First-principles data

Crystal	Space group	System	Functional	Remark	Result
Se4O9	R-3	-3% biaxial strain in the (0001) plane	DD-PBE0	-	theoretical Eg 3.34 eV
L21 TiCo₂Al	-	biaxial ε∥ = +3.6%, (001) plane	DFT (PBEsol)	without LO-TO splitting	highest-frequency Γ mode without LO–TO splitting 372 cm⁻¹
monoclinic Na₂AcLuSe₄	No. 10	-	r2SCAN+SOC	-	theoretical Eg 2.35 eV
rhombohedral LuRhH₆	No. 166	-	HSE06 hybrid DFT	-	conduction-band effective mass 0.48 mₑ
LiAgHgSiSe3Te	P1	-	DFT (PBEsol)	-	B0 40 GPa
orthorhombic Hf₂WPd	No. 65	-	SOGGA	-	density of states within about 0.4 eV of the Fermi energy 0.684 states/eV per atom
In2Te	C2/m	-3% biaxial strain in the (001) plane	DFT-LDA	-	cell volume per atom 27.7 Å^3/atom
tetragonal La₃RuZn₂	No. 123	biaxial ε∥ = -1.6%, (001) plane	HISS	-	theoretical Eg 0.00 eV